Pb$_{12}$Mg$_3$Te$_2$S$_{10}$Se$_3$ (P1), distant dopant pair by r2SCAN+SOC (remark: doubtful: it includes the strain energy of another functional's geometry) => binding energy E$_b$ of the defect pair (negative for attraction) -0.053 eV
Al$_2$Ir (P$\bar{6}$2m), (10$\bar{1}$0) face, d$_{slab}$ = 12.3 Å by TM => average DOS within approximately ±0.2 eV of the Fermi level 0.356 states/eV per atom
Rh$_5$TiSc$_2$B$_2$ (P4/mbm), P$_{\mathrm{B}}$ center, 1 of 8 replaced by MS-B86bl (remark: doubtful: it includes the strain energy of another functional's geometry) => substitution energy -0.08 eV
LaIr2Al3 (Cmcm) by DFT (r2SCAN) => average DOS within approximately ±0.4 eV of the Fermi level 0.439 states/eV per atom
ordered Mg$_{0.5}$Zn$_{0.5}$Se$_{0.25}$Te$_{0.75}$ (P1), In$_{\mathrm{Mg}}$ center (next to 1 Se and 3 Te), 1 of 12 replaced by DFT (r2SCAN) => a-axis lattice constant 4.360 angstrom, lattice parameter b 7.535 angstrom, cell length c 7.653 angstrom, avg. dopant–NN distance (4 neighbors) 2.840 angstrom, volumetric strain based on volume per atom 0.882 %
Ge2Bi2STe4 (R3m), neutral Bi-on-Ge antisite (next to 3 S), 36-atom cell by r2SCAN+rVV10 => average displacement of first-nearest-neighbor atoms away from the defect site 0.301 angstrom, largest displacement of a host atom 0.307 angstrom
Al$_3$Au$_4$Sr$_2$Ge (P$\bar{4}$m2), Si$_{\mathrm{Ge}}$ center, 1 of 4 replaced by DFT-PBEsol => substitution energy 0.00 eV
La3Pd2NiSn3 (P31m), Ga substituting for Sn, 1 in 9 by DFT-PBEsol => substitution energy 0.36 eV
Au$_2$Y$_7$Te$_2$ (Imm2), Al$_{\mathrm{Au}}$ center, 1 of 6 replaced by PET-MAD-S 1.6 (machine-learned potential) => substitution energy 1.01 eV
ordered Mg$_{0.5}$Cd$_{0.5}$Zn$_2$Rh$_4$Ge (I4/mmm) by HSE12s => volume 13.8 Å^3/atom
In3AlP2Sb2 (Amm2), neutral P-on-Sb antisite (next to 2 Al and 2 In), 32-atom cell, from the pure elements by r2SCAN+SOC (remark: doubtful: it includes the strain energy of another functional's geometry) => ΔE$_f$ -0.29 eV
Hf$_3$S$_2$SeTe$_3$ (P31m) by rVV10 => min. optical phonon freq. at Γ (imag. as negative) 59.13 cm-1
Al$_2$PdMn (P4/mmm), (110) face, d$_{slab}$ = 8.0 Å by DFT (LDA) => total magnetic moment per atom 0.63 Bohr magnetons per atom
Zn$_2$CaRb$_2$Se$_4$ (C2/m), (010) face, d$_{slab}$ = 6.2 Å by BEEF-vdW (remark: doubtful: it includes the strain energy of another functional's geometry) => γ$_{surf}$ 0.54 J m-2
AgNbSe3 (100) (Cmcm), 3.5 Å film by HISS => calculated E$_g$^dir 1.697 eV
ordered Cd$_{0.375}$Zn$_{0.625}$Te (R3m), neutral Va$_{\mathrm{Te}}$ center (site 2 of 8), periodic cell with 48 atoms by hybrid DFT (HSE06) => average displacement of first-nearest-neighbor atoms away from the defect site -0.041 angstrom, largest displacement of a host atom 0.981 angstrom
trinickel boride (Cmcm) by hybrid DFT (HSE06) (remark: doubtful: it includes the strain energy of another functional's geometry) => E$_{form}$ -0.13 eV per atom; vs measured: Ni3B (orthorhombic, Pnma): formation enthalpy = -88.9 kJ/mol, or -0.23 eV/atom (298 K)
AlBiO$_3$ (Pcca), (001) face, d$_{slab}$ = 4.9 Å by WC (remark: doubtful: it includes the strain energy of another functional's geometry) => γ$_{surf}$ 0.90 J m-2
hafnium disulfide (R$\bar{3}$m), 2D slab, 3 monolayers by rVV10 => hole eff. mass (directional harmonic avg.) 0.281 m_e
Ga$_2$BaSi$_2$ (Cmcm), (100) face, d$_{slab}$ = 8.5 Å by DFT (LDA) => WF 3.54 eV
SnIn$_3$Au$_4$Sb$_4$ (Cm) by DFT-PBEsol => average DOS within approximately ±0.4 eV of the Fermi level 0.359 states/eV per atom
ordered Hf$_{0.25}$Zr$_{0.75}$Se$_2$ (P1) by rev-vdW-DF2 => electron effective mass 0.87 m_e
Ni$_5$Pd$_2$Fe (I4/mmm), (100) face, d$_{slab}$ = 3.6 Å by PBEsol+SOC => WF 5.04 eV
diamond cubic tin, Nb$_{\mathrm{Sn}}$ center, dopant: Nb, 12.5% by WC => average DOS within approximately ±0.4 eV of the Fermi level 0.588 states/eV per atom